Calculated properties

HSE gives monoclinic Cs2SrSn2Se4 [C2/m, #12] a length of lattice vector a of 18.52 angstrom, a b lattice parameter of 4.290 angstrom, a c-axis length of 9.154 angstrom, a volumetric mass density of 4.663 g cm⁻³, an average nearest-neighbor distance ⟨dNN⟩ of 2.926 angstrom and a lattice angle β of the conventional cell of 117.4 °.
r²SCAN predicts that tetragonal Sr2IrO4 [I4/mmm, #139] has a length of lattice vector a of 3.913 angstrom, a c-axis length of 12.66 angstrom, a volumetric mass density of 7.392 g cm⁻³, an average nearest-neighbor distance ⟨dNN⟩ of 2.119 angstrom and an average distance from Ir to its 6 nearest neighbors of 1.990 angstrom. In experiments on it, a = 3.89, c = 12.92 Å (K2MgF4 type).